Simulation summary

r²SCAN predicts that a Ga atom (bonded to 4 O; to 5 O without the defect; 2.42 Å from the defect) at an O vacancy (charge +2; the missing O was bonded to 3 Ga; nearest metals Ga at 1.8 Å, Ga at 2.4 Å, Ga at 2.6 Å, Ga at 2.9 Å and Ga at 3.3 Å) in gallium zinc oxide (amorphous, 5 Ga per 1 Zn) (remark: not checked against measurements; a learned potential made the glass; includes a lasting rearrangement of the glass; without the cell's charged background, about 0.2 eV higher per unit of positive charge; with the core hole its sign may differ) has a ΔEB(Ga 1s, initial state) with respect to the pristine-film Ga average of 0.30 eV and an initial-state ΔBE(Ga 1s) vs. the same atom without the defect of 0.06 eV. r²SCAN gives a Ga atom (bonded to 4 O; 3.38 Å from the defect) at an O vacancy (charge 0; the missing O was bonded to 1 In and 2 Ga; nearest metals Ga at 1.5 Å, In at 1.8 Å, Ga at 2.3 Å, Ga at 3.2 Å and Ga at 3.4 Å) in indium gallium oxide (amorphous, 1 In per 5 Ga) (remark: not checked against measurements; a learned potential made the glass; with the core hole its sign may differ) a ΔEB(Ga 1s, initial state) with respect to the pristine-film Ga average of -0.11 eV and an initial-state ΔBE(Ga 1s) vs. the same atom without the defect of -0.01 eV.